Simulation summary

Task: estimate the DFT (PBEsol) result for beta-silicon nitride (-2.4% uniaxial strain along [0001]).
Answer: lattice constant a 7.661 Å, lattice constant c 2.841 Å, density 3.227 g/cm³, mean distance to the nearest neighbour 1.725 Å, shortest distance from N to its first shell of neighbours 1.724 Å and longest distance from N to its first shell of neighbours 1.739 Å
In experiments on unstrained Si3N4 (hexagonal, P63/m), a = 7.608, c = 2.911 Å (298 K, hexagonal form with the shorter c axis). In experiments on unstrained Si3N4 (β, P63/m), the density is 3170 kg/m³, or 3.17 g/cm³.